First-principles data

1. the gas-phase dissociative electron attachment e⁻ + Si(SiMe3)Cl3 → Si(SiMe3)Cl2⁻ + Cl: CCSD(T)//ωB97X-D3(BJ) (remark: not checked against measurements) reaction threshold energy from thermochemistry at 0 K 2.40 eV